compound; space group; case; method; remark; result
ordered Ge0.05Si0.95C; Pm; (010) face; band alignment (HSE06, as a correction to r2SCAN+rVV10); -; "margin for making hydrogen at pH 7 by HSE06 0.92 eV; margin for making oxygen at pH 7 by HSE06 0.91 eV; limiting margin for splitting neutral water by HSE06 at the most stable face 0.91 eV"
Li2CuI3; Cmc21; Te-for-I substitution (Te_I); the study of a defect (r2SCAN+rVV10, against HSE06's band edges); -; defect's formation energy in mid-gap, under the growth that favours it 0.67 eV
SrCdB2O5; P21/c; -; HSE06; -; calculated least direct gap 4.90 eV
Mn5Ga2B2; Cmce; neutral Ga vacancy, Ga-rich; r²SCAN; -; defect formation energy 1.64 eV
BaMg2Bi2; P3m1; -; r2SCAN+rVV10; -; calculated band gap 0.29 eV
PbCuZn7Co15S32; R3m; -; r²SCAN; -; net moment 0.00 μB/atom
NiCr3Ru4(BO3)8; R-3; -; r²SCAN; the magnetic order is undecided; "largest atomic moment 2.44 μB; magnetisation 0.20 T; size of the spin polarisation at Fermi level 100 %; lead of parallel spins over the best other order -33.4 meV per magnetic atom"
Cs3AsO; Cm; (021) surface; r²SCAN; may be polar; surface energy 0.18 J/m2